At the RPBE on rescaled rev-vdW-DF2 geometries level, Si-terminated hexagonal MoSi₂(101̄1) with one Mo atom 4.6 Å below the surface replaced by Cu (remark: the same calculation in rev-vdW-DF2 missed its lab check on pure metals) shows a ΔE_sub (Cu from Cu(s), Mo to Mo(s)) of 2.71 eV.

At the r2SCAN+rVV10 on rescaled rev-vdW-DF2 geometries level, one Ti atom filling a single Ni vacancy 0.1 Å beneath the Ni/Si-terminated (010) facet of NiSi (indexed with b < a < c, Ti off-site after relaxation) (remark: the same calculation in rev-vdW-DF2 missed its lab check on pure metals) shows a substitution energy of Ti for Ni relative to solid Ti and ferromagnetic bulk Ni of 0.02 eV and a solute segregation energy (zero at the corresponding site 5.0 Å deep, negative where this site is more stable) of -1.49 eV.

At the BEEF-vdW on rescaled rev-vdW-DF2 geometries level, Ga in place of one Ir atom in the top plane of the Ir(111) surface (remark: the same calculation in rev-vdW-DF2 missed its lab check on pure metals) shows an E_form(Ga_Ir) with respect to GaH₃(g) − 3/2 H₂(g) and solid Ir of -2.56 eV and a solute segregation energy (zero at the corresponding site 4.4 Å deep, negative where this site is more stable) of -1.04 eV.

According to RPBE on rescaled rev-vdW-DF2 geometries, Pt in place of one Rh atom 1.2 Å below the Rh(110) surface (remark: the same calculation in rev-vdW-DF2 missed its lab check on pure metals) has a ΔE_sub (Pt from Pt(s), Rh to Rh(s)) of -0.17 eV and a solute segregation energy (zero at the corresponding site 5.2 Å deep, negative where this site is more stable) of -0.12 eV.

At the r2SCAN+rVV10 on rescaled rev-vdW-DF2 geometries level, Si in place of one Mo atom 3.0 Å below the Mo(100) surface (remark: the same calculation in rev-vdW-DF2 missed its lab check on pure metals) shows a ΔE_sub (Si from Si(s), Mo to Mo(s)) of -0.61 eV and a solute segregation energy (zero at the corresponding site 4.6 Å deep, negative where this site is more stable) of -0.50 eV.

According to r2SCAN+rVV10 on rescaled rev-vdW-DF2 geometries, one Cu atom filling a single Si vacancy 3.0 Å beneath the Co/Si-terminated (100) facet of CoSi (remark: the same calculation in rev-vdW-DF2 missed its lab check on pure metals; the slab may have a lower magnetic state; the clean slab may be magnetic) has a ΔE_sub (Cu from Cu(s), Si to Si(s)) of 1.80 eV.

At the BEEF-vdW on rescaled rev-vdW-DF2 geometries level, P in place of one Si atom in the top plane of the Si-terminated MnP-type RhSi(011) surface (lattice constants ordered b < a < c) (remark: the same calculation in rev-vdW-DF2 missed its lab check on pure metals) shows an E_form(P_Si) with respect to PH₃(g) − 3/2 H₂(g) and solid Si of -0.25 eV and a solute segregation energy (zero at the corresponding site 4.2 Å deep, negative where this site is more stable) of -0.26 eV.

According to r2SCAN+rVV10 on rescaled rev-vdW-DF2 geometries, Sc in place of one Si atom 3.1 Å below the Si-terminated C54-TiSi2(111) surface (axes a < b < c) (remark: the same calculation in rev-vdW-DF2 missed its lab check on pure metals; the clean surface is partly reconstructed) has a ΔE_sub (Sc from Sc(s), Si to Si(s)) of 0.56 eV and a solute segregation energy (zero at the corresponding site 4.4 Å deep, negative where this site is more stable) of -0.41 eV.

According to rev-vdW-DF2, one P atom filling a monovacancy 3.0 Å beneath the Ru(101̄0) surface (remark: this method missed its lab check on pure metals) has an E_form(P_Ru) with respect to PH₃(g) − 3/2 H₂(g) and solid Ru of 0.49 eV and a solute segregation energy (zero at the corresponding site 4.6 Å deep, negative where this site is more stable) of 0.19 eV.

According to BEEF-vdW on rescaled rev-vdW-DF2 geometries, one N atom filling a single Al vacancy 2.5 Å beneath the Al/Sc-terminated (111) facet of Al₃Sc (optimized geometry has N off its nominal site) (remark: the same calculation in rev-vdW-DF2 missed its lab check on pure metals) has an E_form(N_Al) with respect to NH₃(g) − 3/2 H₂(g) and solid Al of 1.01 eV and a solute segregation energy (zero at the corresponding site 4.9 Å deep, negative where this site is more stable) of -0.14 eV.

At the rev-vdW-DF2 level, substitutional Al at a top-layer Si site of Co/Si-terminated CoSi₂(110) (remark: this method missed its lab check on pure metals) shows a ΔE_sub (Al from Al(s), Si to Si(s)) of -0.03 eV and a solute segregation energy (zero at the corresponding site 3.8 Å deep, negative where this site is more stable) of -0.06 eV.

At the BEEF-vdW on rescaled rev-vdW-DF2 geometries level, Br substituting for one Pd atom in the first layer of the Pd(111) surface (optimized geometry has Br off its nominal site) (remark: the same calculation in rev-vdW-DF2 missed its lab check on pure metals) shows an energy to replace one palladium atom with bromine, referred to gaseous HBr less half a molecule of H₂ and to solid palladium of -0.50 eV and a solute segregation energy (zero at the corresponding site 4.5 Å deep, negative where this site is more stable) of -1.96 eV.

According to RPBE on rescaled rev-vdW-DF2 geometries, Ga in place of one Si atom 4.4 Å below the Si-terminated tetragonal WSi2(112) surface (remark: the same calculation in rev-vdW-DF2 missed its lab check on pure metals) has an E_form(Ga_Si) with respect to GaH₃(g) − 3/2 H₂(g) and solid Si of -0.44 eV.